First-principles data

Within MS-B86bl, a (111) film of VRu3 (about 9 Å thick, with Ir for the outermost Ru) is found to have a calculated bandgap energy of 0.00 eV.
Ag2In3Sn3 in C222, No. 21 was studied in HSEsol, where its calculated bandgap energy equals 0.00 eV.
A (110) slab of TiSnS4 in Imma, No. 74 (10.0 Å film) was studied in HSE, where its calculated bandgap energy equals 1.73 eV.
The (10-10) surface of MoPd3 in R-3m (7.9 Å film) was studied in HSE, where its calculated bandgap energy equals 0.00 eV.
Within r²SCAN, CoCuAgAl2 in Cmcm, No. 63 is found to have a calculated bandgap energy of 0.00 eV.
Within DFT-LDA, the (101) surface of VNi in P4/nmm (10.3 Å film) is found to have a calculated bandgap energy of 0.00 eV.
A (10-10) thin film of TiV2 (about 13 Å thick, with Nb for the outermost V) was studied in HSEsol, where its calculated bandgap energy equals 0.00 eV.
The (001) surface of CaIrGaAl in C2/m (7.1 Å film) was studied in vdW-DF-cx, where its calculated bandgap energy equals 0.00 eV.